Calculated properties

1. Sr₇H₁₂Br₂ in #174, neutral hydrogen monovacancy (14-fold site), 63-atom supercell: r2SCAN total magnetization of the cell 1 μ_B, maximum atom-resolved spin moment 0.028 μ_B
2. CdI₃ in #5, neutral iodine monovacancy (site 1 of 4), 32-atom supercell: WC (remark: doubtful: a missing or small moment may come from starting with too little spin, or none) total magnetization of the cell 0.000 μ_B, maximum atom-resolved spin moment 0.000 μ_B
3. CuBC4N4 in P-43m, Cd substituting for Cu, 1 in 4: N12 (remark: doubtful: the moment doesn't fit the electron count, so bands are partly filled on this k-mesh) total magnetization of the cell 0.794 μ_B, maximum atom-resolved spin moment 0.031 μ_B
4. Mg₂SnGeN₄ in #31, indium on the tin site, 1/4 substitution: r2SCAN+rVV10 total magnetization of the cell 1 μ_B, maximum atom-resolved spin moment 0.181 μ_B
5. MgTiCu₄ in #123, neutral copper monovacancy (14-fold site), 24-atom supercell: PBEsol+SOC (remark: doubtful) total magnetization of the cell 2.106 μ_B
6. GaAl₂B₂As₅ in #160, lead on the gallium site, 1/4 substitution: LDA (remark: doubtful: the moment doesn't fit the electron count, so bands are partly filled on this k-mesh) total magnetization of the cell 0.556 μ_B, maximum atom-resolved spin moment 0.186 μ_B
7. CdHgS₂ in #166, gold on the mercury site, 1/7 substitution: PBEsol (remark: doubtful) total magnetization of the cell 0.228 μ_B, maximum atom-resolved spin moment 0.026 μ_B
8. UAl₃ in #221, silicon on the aluminum site, 1/24 substitution: PBEsol (remark: not the ground state; doubtful) total magnetization of the cell 17.21 μ_B
9. Na₂AgTlCl₆ in #146, cadmium on the thallium site, 1/4 substitution: AM05 (remark: doubtful) total magnetization of the cell 0.002 μ_B, maximum atom-resolved spin moment 0.000 μ_B
10. LiCa₄B₃N₆ in #229, neutral hydrogen at an interstitial site, 28-atom supercell: WC total magnetization of the cell 0.985 μ_B, maximum atom-resolved spin moment 0.268 μ_B
11. Mg₃CdZn₂Te₆ in #1, antimony on the tellurium site (site 5 of 6), 1/24 substitution: LDA (remark: doubtful) total magnetization of the cell 0.488 μ_B, maximum atom-resolved spin moment 0.198 μ_B
12. CuHgF5 in C2/m, Cd substituting for Cu, 1 in 4: r2SCAN+D3(BJ) (remark: doubtful: the moment doesn't fit the electron count, so bands are partly filled on this k-mesh) total magnetization of the cell 1.843 μ_B, maximum atom-resolved spin moment 1.087 μ_B
13. 3R-CuInO₂, ruthenium on the indium site, 1/7 substitution: LAK total magnetization of the cell 1 μ_B, maximum atom-resolved spin moment 0.859 μ_B
14. gamma-PbGe₄O₉, indium on the germanium site (site 3 of 3), 1/8 substitution: TASK total magnetization of the cell 1 μ_B, maximum atom-resolved spin moment 0.227 μ_B
15. Ba2LaTaO6 in R-3, Sc substituting for Ta, 1 in 4: r2SCAN total magnetization of the cell 2 μ_B, maximum atom-resolved spin moment 0.278 μ_B
16. In₄Ga₃P₂As₅ in #160, neutral phosphorus interstitial, 42-atom supercell: HSE06 (remark: doubtful: a hybrid seldom loses a moment, so this one has probably kept a false state from its start) total magnetization of the cell 0.000 μ_B, maximum atom-resolved spin moment 0.000 μ_B
17. Pd₅SnSe in #123, manganese on the tin site, 1/4 substitution: HSE06 total magnetization of the cell 6.649 μ_B, maximum atom-resolved spin moment 4.572 μ_B
18. ZrGe₂N₄ in #160, gallium on the germanium site (3-fold site), 1/8 substitution: PBEsol (remark: doubtful: the moment doesn't fit the electron count, so bands are partly filled on this k-mesh) total magnetization of the cell 0.788 μ_B, maximum atom-resolved spin moment 0.052 μ_B
19. post-titanite CaGe₂O₅, iron on the germanium site (6-fold site), 1/8 substitution: PBEsol total magnetization of the cell 2 μ_B, maximum atom-resolved spin moment 1.603 μ_B
20. LuGaB₂O₆ in #148, nitrogen on the oxygen site, x_N = 8.33%: r2SCAN total magnetization of the cell 1 μ_B, maximum atom-resolved spin moment 0.504 μ_B
21. ilmenite-type LiNbO3 in R-3, Pb substituting for Nb, 1 in 8: r2SCAN total magnetization of the cell 1 μ_B, maximum atom-resolved spin moment 0.162 μ_B
22. HfSnS₂Se₂ in #12, antimony on the tin site (next to 4 S and 2 Se), 1/4 substitution: r2SCAN+D3(BJ) (remark: doubtful: the moment doesn't fit the electron count, so bands are partly filled on this k-mesh) total magnetization of the cell 0.556 μ_B, maximum atom-resolved spin moment 0.087 μ_B
23. Sn3PtS7Te in R3m, Nb substituting for Pt, 1 in 4: SOGGA (remark: doubtful) total magnetization of the cell 0.498 μ_B, maximum atom-resolved spin moment 0.254 μ_B
24. Ba₂Cd₂As₃ in #12, neutral arsenic monovacancy (7-fold site), 42-atom supercell: r2SCAN (remark: doubtful: the moment doesn't fit the electron count, so bands are partly filled on this k-mesh) total magnetization of the cell 0.500 μ_B, maximum atom-resolved spin moment 0.026 μ_B
25. Ga₂Al₂P₃As in #6, neutral arsenic monovacancy, 32-atom supercell: PBEsol (remark: doubtful: the moment doesn't fit the electron count, so bands are partly filled on this k-mesh) total magnetization of the cell 0.667 μ_B, maximum atom-resolved spin moment 0.076 μ_B
26. Ruddlesden–Popper Sr₃Ti₂O₇, manganese on the titanium site, 1/8 substitution: PBEsol total magnetization of the cell 3 μ_B, maximum atom-resolved spin moment 2.432 μ_B
27. NaAcFeH₆ in #156, neutral actinium monovacancy, 54-atom supercell: r2SCAN total magnetization of the cell 3 μ_B, maximum atom-resolved spin moment 0.880 μ_B
28. Mg₂ZnO₃ in #65, neutral magnesium monovacancy (site 3 of 3), 48-atom supercell: SOGGA (remark: doubtful) total magnetization of the cell 0.185 μ_B, maximum atom-resolved spin moment 0.014 μ_B
29. ZrSnS₃Se in #156, lanthanum on the zirconium site (site 2 of 2), 1/6 substitution: vdW-DF-C09 (remark: doubtful) total magnetization of the cell 0.339 μ_B, maximum atom-resolved spin moment 0.079 μ_B
30. CdI2-type SiS2 in P-3m1, Fe substituting for Si, 1 in 9: PBEsol+SOC total magnetization of the cell 1.998 μ_B, maximum atom-resolved spin moment 1.728 μ_B, largest single-atom μ_orb (magnitude) 0.167 μ_B
31. Hf₂TiVO₈ in #47, neutral hafnium monovacancy (site 2 of 2), 36-atom supercell: r2SCAN total magnetization of the cell 1 μ_B, maximum atom-resolved spin moment 0.487 μ_B
32. scheelite ScVO₄, zinc on the scandium site, 1/10 substitution: r2SCAN+rVV10 total magnetization of the cell 1 μ_B, maximum atom-resolved spin moment 0.041 μ_B